DFT results

Formula	Symmetry	Theory	Result
Hf4AsN4Br2	R-3m	r²SCAN+D4	crystallographic density Dx 8.94 g cm⁻³; energy relative to competing phases 27 meV atom⁻¹; DOS at the Fermi level 0.11 per eV per atom
Rb₃MoO₄	P2₁/c	r²SCAN+U	crystallographic density Dx 4.14 g cm⁻³; energy relative to competing phases -10 meV atom⁻¹
LiCo₂B₂	I4/mmm	DFT-r2SCAN	crystallographic density Dx 5.31 g cm⁻³; energy relative to competing phases 115 meV atom⁻¹; cohesive energy 4.77 eV atom⁻¹; DOS at the Fermi level 0.43 per eV per atom
TlBaLaSc₂Se₂S₄	P1̄	DFT-r2SCAN	crystallographic density Dx 5.10 g cm⁻³; energy relative to competing phases 73 meV atom⁻¹; cohesive energy 5.00 eV atom⁻¹
La₄ScGaAl₂O₁₂	R3̄	DFT-r2SCAN	crystallographic density Dx 6.49 g cm⁻³; energy relative to competing phases 19 meV atom⁻¹; cohesive energy 6.69 eV atom⁻¹
MgScAlTiO₆	R3	DFT-r2SCAN	crystallographic density Dx 3.95 g cm⁻³; energy relative to competing phases 39 meV atom⁻¹; cohesive energy 6.48 eV atom⁻¹
TiPd₅Hg₂	Immm	DFT-r2SCAN	crystallographic density Dx 12.60 g cm⁻³; energy relative to competing phases 129 meV atom⁻¹; cohesive energy 3.58 eV atom⁻¹; DOS at the Fermi level 0.31 per eV per atom
MoReOs6	P-6m2	DFT-r2SCAN	crystallographic density Dx 20.73 g cm⁻³; energy relative to competing phases -3 meV atom⁻¹; cohesive energy 7.81 eV atom⁻¹; DOS at the Fermi level 0.65 per eV per atom